Calculations on SrBi2 (Cmcm) (in the CaBi2 lattice) with BLYP (remark: doubtful) yield a density of states within about 0.2 eV of the Fermi energy of 0.397 states/eV per atom.

With HSE06@PBE, we obtain for InBAlN3 (P2_1) (-1.2% uniaxial deformation along [010]) a computed band gap of 3.54 eV.

Calculations on Ni2Zn2SbAs (P4mm) with DFT (PBE) yield an atomic volume of 15.4 Å^3/atom.

Calculations on tetragonal perovskite barium titanate (-2% uniaxial deformation along [001]) with vdW-DF-C09 yield an elastic strain energy of 2.371 meV/atom and an axial stress under uniaxial loading (tensile positive) of -3.336 GPa.

Calculations on AgCoFeF6 (P4_2nm) with PBE+U yield an atomic volume of 13.7 Å^3/atom.

With DFT (PBEsol), we obtain for nickel monosilicide (NiSi) (Pmmn) a longest Ni–X distance (X = first-shell neighbor) of 2.646 angstrom.

Calculations on AlBNAs (P-6m2) with rVV10 yield an atomic volume of 17.5 Å^3/atom.

With GW (G₀W₀@PBE), we obtain for MgBi2TiO6 (R-3) a computed band gap of 3.74 eV.

With PET-MAD-S 1.6 (machine-learned potential), we obtain for La2BiF2Cl (P4mm) (remark: doubtful: the cell is unstable against strain in DFT) an elastic stiffness c44 of 7.46 GPa.

With SevenNet-l3i5 (machine-learned potential), we obtain for lanthanum tantalate (LaTaO4) (P-4m2) an enthalpy of formation of -2.91 eV per atom.

With DFT (r2SCAN), we obtain for NaVPO5 (C2/c) (spins ferromagnetic) (remark: doubtful: the gap is so narrow that the bands may be crossed or inverted) a computed band gap of 0.08 eV.

With PET-MAD-S 1.6 (machine-learned potential), we obtain for In4AlGaSb6 (P3m1) (-1.6% biaxial strain in the (0001) plane) an atomic volume of 32.3 Å^3/atom.